Computed values

* La<sub>2</sub>Pd<sub>3</sub>ZnSn<sub>4</sub> intermetallic (C222, no. 21), Ag atom occupying a Pd lattice site (Ag<sub>Pd</sub>) (5-fold site), 1 in every 9 substituted: DFT-r2SCAN ΔE<sub>sub</sub> 1.2 eV
* Y2PdGa (P21/m), Cu substituting for Pd, 1 in 8: DFT-PBEsol ΔE<sub>sub</sub> 1.3 eV
* pentatitanium trisilicide (P6<sub>3</sub>/mcm, no. 193), Fe atom occupying a Ti lattice site (Fe<sub>Ti</sub>) (15-fold site), 1 in every 20 substituted: DFT-PBEsol ΔE<sub>sub</sub> 1.5 eV
* Ag<sub>3</sub>TeSe<sub>3</sub>Br (R3m, no. 160), Sb atom occupying a Se lattice site (Sb<sub>Se</sub>), 1 in every 12 substituted: vdW-DF-C09 (remark: doubtful: it includes the strain energy of another functional's geometry) ΔE<sub>sub</sub> 0.9 eV
* zincblende mercury(II) selenide, Ti atom occupying a Hg lattice site (Ti<sub>Hg</sub>), 1 in every 16 substituted: DFT-r2SCAN ΔE<sub>sub</sub> -1.4 eV
* double perovskite Ba<sub>2</sub>LuIrO<sub>6</sub>, Pt atom occupying an Ir lattice site (Pt<sub>Ir</sub>), 1 in every 4 substituted: DFT-PBEsol ΔE<sub>sub</sub> 0.7 eV
* In<sub>7</sub>AlP<sub>2</sub>Sb<sub>6</sub> (Pm, no. 6), Sn atom occupying a P lattice site (Sn<sub>P</sub>) (next to 4 In), 1 in every 4 substituted: DFT-HSE06 (remark: doubtful: it includes the strain energy of another functional's geometry) ΔE<sub>sub</sub> 0.9 eV
* Ti<sub>6</sub>NbBi intermetallic (Amm2, no. 38), Ag atom occupying a Bi lattice site (Ag<sub>Bi</sub>), 1 in every 4 substituted: DFT-PBEsol ΔE<sub>sub</sub> 0.8 eV
* Ga5Al2Sb7 (Cm), Ge substituting for Ga (site 5 of 5), 1 in 15: DFT-HSE06 (remark: doubtful: it includes the strain energy of another functional's geometry) ΔE<sub>sub</sub> 1.5 eV
* A15 Ta<sub>3</sub>Au, Nb atom occupying an Au lattice site (Nb<sub>Au</sub>), 1 in every 8 substituted: DFT (LDA) (remark: doubtful: it includes the strain energy of another functional's geometry) ΔE<sub>sub</sub> -0.3 eV
* triclinic CaGe<sub>2</sub>O<sub>5</sub>, W atom occupying a Ca lattice site (W<sub>Ca</sub>), 1 in every 4 substituted: DFT-r2SCAN ΔE<sub>sub</sub> 8.7 eV
* Ba2Mg4In3Ga (C222), Au substituting for In (4-fold site), 1 in 9: rev-vdW-DF2 (remark: doubtful: it includes the strain energy of another functional's geometry) ΔE<sub>sub</sub> -0.7 eV
* chalcopyrite copper aluminum selenide, Ni atom occupying a Cu lattice site (Ni<sub>Cu</sub>), 1 in every 16 substituted: DFT-r2SCAN ΔE<sub>sub</sub> 0.6 eV
* AgCu<sub>2</sub>PS<sub>4</sub> (Pmn2<sub>1</sub>, no. 31), Au atom occupying a P lattice site (Au<sub>P</sub>), 1 in every 4 substituted: TM (remark: doubtful: it includes the strain energy of another functional's geometry) ΔE<sub>sub</sub> 2.9 eV
* Y<sub>3</sub>NbRu<sub>4</sub> intermetallic (P4/mmm, no. 123), Ir atom occupying a Ru lattice site (Ir<sub>Ru</sub>) (8-fold site), 1 in every 16 substituted: r2SCAN+rVV10 ΔE<sub>sub</sub> -1.2 eV
* Sc2NO (R-3m), W substituting for Sc, 1 in 26: DFT-PBEsol ΔE<sub>sub</sub> 4.3 eV